Sc3HfN4 (Cmmm) was studied in MACE-MPA-0 (machine-learned potential), where its energy of formation equals -2.0 eV per atom.